Compound; Symmetry; System; Functional; Shortest wavelength with anomalous dispersion in a waveguide [nm]
CdBe2Te3; Cc; -; MPB, on r²SCAN+rVV10 with the gap of HSE06; 678
AlSn2Ge2TaO12; Cmm2; -; MPB, on r²SCAN with the gap of HSE06; 568
Li3B3Te2O12; Ia-3d; -; MPB, on r²SCAN with the gap of HSE06; 588
BaLaScTiO6; R3; gap: G0W0; MPB, on r²SCAN with the gap of G0W0 from r²SCAN; 577
CdBeTe2; I-42d; -; MPB, on r²SCAN+rVV10 with the gap of HSE06; 718
BiMgO(BO3); Pnma; -; MPB, on r²SCAN with the gap of HSE06; 679
BeSi2O5; Pnma; -; MPB, on r²SCAN with the gap of HSE06; 500
SnGeSiO6; P312; -; MPB, on r²SCAN with the gap of HSE06; 550